First-principles data

Within CCSD(T)//ωB97X-D3(BJ), the ion-pair process e⁻ + Mo(CO)2 → [Mo(CO)]⁻ + [CO]⁺ + e⁻ (gas phase) (remark: not checked against measurements; a ground state's spin is unsure) is found to have a minimum energy thermochemically required for the reaction at 0 K of 14.71 eV.
the gas-phase dissociative electron attachment e⁻ + Me2O → CH2OMe + H⁻ (parent molecule: dimethyl ether) was studied in CCSD(T)//ωB97X-D3(BJ) (remark: not checked against measurements), where its minimum energy thermochemically required for the reaction at 0 K equals 3.36 eV.
the gas-phase ion-pair formation e⁻ + ScCl2(NHMe) → ScCl(NHMe)⁺ + Cl⁻ + e⁻ was studied in r2SCAN-D4//ωB97X-D3(BJ) (remark: not checked against measurements), where its minimum energy thermochemically required for the reaction at 0 K equals 7.91 eV.
Within PBE0-D3(BJ)//ωB97X-D3(BJ), dissociative electron capture by gaseous RuO2Br2 to give RuO2Br⁻ and atomic bromine (remark: not checked against measurements) is found to have a minimum energy thermochemically required for the reaction at 0 K of -1.31 eV.
Within CCSD(T)//ωB97X-D3(BJ), the gas-phase dissociative electron attachment e⁻ + SnH2Ph → SnH2⁻ + Ph (remark: not checked against measurements) is found to have a minimum energy thermochemically required for the reaction at 0 K of 1.02 eV.
Within r2SCAN-D4//ωB97X-D3(BJ), the gas-phase DEA reaction Ta(O)H + e⁻ → TaO + H⁻ (remark: not checked against measurements; a ground state's spin is unsure) is found to have a minimum energy thermochemically required for the reaction at 0 K of 2.07 eV.
the gas-phase ion-pair formation e⁻ + ZrMeF → ZrMe⁺ + F⁻ + e⁻ was studied in r2SCAN-D4//ωB97X-D3(BJ) (remark: not checked against measurements; a ground state's spin is unsure), where its minimum energy thermochemically required for the reaction at 0 K equals 9.67 eV.
Within CCSD(T)//ωB97X-D3(BJ), the gas-phase dissociative ionization e⁻ + InMe(NH2) → In(NH2) + CH3⁺ + 2 e⁻ (remark: not checked against measurements) is found to have a minimum energy thermochemically required for the reaction at 0 K of 10.54 eV.